formula & space group & functional & result \\
\hline
GaTeBr & Pnnm & r2SCAN+rVV10 & formation energy from the elements -0.67 eV atom⁻¹ \\
ZrMo2O8 (zirconium molybdenum oxide) & P-3m1 & r2SCAN+rVV10 & net spin moment 0.00 μ_B/atom \\